DFT results

At the PET-OMAD-S (machine-learned potential) level, orthorhombic AlTlPAs (Pmm2) shows a frequency of the lowest Γ-point optical mode (negative values denote imaginary frequencies) of 59.42 cm⁻¹.
At the SevenNet-l3i5 (machine-learned potential) level, orthorhombic Co3FeB2 (Fmm2) shows a frequency of the lowest Γ-point optical mode (negative values denote imaginary frequencies) of 65.25 cm⁻¹.
According to PBE, LuYSc2O6 (P4/mmm) has a frequency of the lowest Γ-point optical mode (negative values denote imaginary frequencies) of -223.1 cm⁻¹.
At the LDA level, tetragonal CaBaF2Cl2 (P4mm) shows a frequency of the lowest Γ-point optical mode (negative values denote imaginary frequencies) of 104.9 cm⁻¹, an average electronic part of the relative permittivity of 3.229, a directionally averaged long-wavelength refractive index of 1.797 and an optical anisotropy Δn (n_e − n_o) of -0.019.
At the PET-MAD-S 1.6 (machine-learned potential) level, rhombohedral Tl3AsSe3 (thallium arsenic selenide) (R3m) shows a frequency of the lowest Γ-point optical mode (negative values denote imaginary frequencies) of 25.51 cm⁻¹.
According to PET-MAD-S 1.6 (machine-learned potential), rhombohedral germanium(II) telluride (under uniaxial strain of +0.5% in the [11-20] direction) has a frequency of the lowest Γ-point optical mode (negative values denote imaginary frequencies) of 109.0 cm⁻¹.
At the PET-OMat-S (machine-learned potential) level, Y2PdCdSn4 (P4/mmm) shows a frequency of the lowest Γ-point optical mode (negative values denote imaginary frequencies) of 45.85 cm⁻¹.
At the PET-MAD-S 1.6 (machine-learned potential) level, trigonal Cd2MgSeTe2 (P3m1) shows a frequency of the lowest Γ-point optical mode (negative values denote imaginary frequencies) of 27.06 cm⁻¹.